Computed values

| crystal | space group | system | functional | remark | result | lab value |
|---|---|---|---|---|---|---|
| HgSbS2 | R-3m | - | DFT-PBEsol | - | formation energy per atom -0.14 eV/atom | - |
| Lu₃InN₄ | C2/c | - | PW91 | doubtful: it includes the strain energy of another functional's geometry | formation energy per atom -1.38 eV/atom | - |
| LaPO₄ | Cmcm | - | DFT-PBE | - | formation energy per atom -2.69 eV/atom | LaPO4 (monoclinic, P21/c): formation enthalpy = -1912.5 kJ/mol (298 K) |
| Zn₂STe | R3m | +2.25% [0001] uniaxial strain, lateral dimensions fixed | DFT-PBEsol | - | lowest optical-branch frequency at the BZ center (negative for an imaginary mode) 52.82 cm⁻¹ | - |
| MoPt₂ | Immm | +2.4% (001) biaxial strain | DFT-PBE | - | DOS near EF (about ±0.2 eV) 0.689 states/eV per atom; average Fermi velocity 4.817 10⁵ m/s; total energy per atom referenced to zero strain 27.94 meV/atom; average in-plane stress (σxx + σyy)/2 (tensile > 0) 11.71 GPa | - |
| CuCoPtNi | Pmmm | - | DFT-PBEsol | - | ρ_calc 13.09 g/cm³; mean nearest-neighbour (NN) spacing 2.555 Å; length of lattice vector a 3.580 Å; cell parameter along the b axis 3.647 Å; c 3.657 Å; average distance from the Cu site to its 12 nearest neighbors 2.565 Å | - |
| YScGa2N4 | R3m | - | DFT-PBEsol | - | average electron effective mass 0.31 m_0 | - |
| Cu3VSe2S2 | Cmm2 | +2.4% biaxial strain in the (010) plane | GLLB-SC | - | average electron effective mass 1.63 m_0 | - |
| HfZrTi₂N₄ | Cmmm | - | revPBE | - | DOS near EF (about ±0.2 eV) 0.425 states/eV per atom | - |
| Cd₂ZnSeTe₂ | Imm2 | shear strain of +6.75% between the [010] and [001] directions | DFT (LDA) | - | hole conductivity effective mass (directional harmonic mean) 0.240 m_0; total energy per atom referenced to zero strain 9.804 meV/atom; stress in shear 1.615 GPa | - |
| Fe2PtNi5 | P4/mmm | - | DFT-PBEsol | - | net spin moment 1.17 μB per atom | - |
| CdAuSb | P4/nmm | at 1 GPa | DFT (LDA) | - | atomic volume 23.5 Å3/atom | - |
| Hf3ZrC4 | R-3m | - | DFT-PBEsol | - | DOS near EF (about ±0.2 eV) 0.146 states/eV per atom | - |
| NbMoS4 | P2/m | - | PBE+D3(BJ) | - | atomic volume 17.9 Å3/atom | - |
| WNi | R3̄m | - | DFT-PBEsol | without LO-TO splitting | ω_max(Γ) 232 cm⁻¹ | - |
| AgNiSbCl | R3m | - | DFT (LDA) | - | atomic volume 18.6 Å3/atom | - |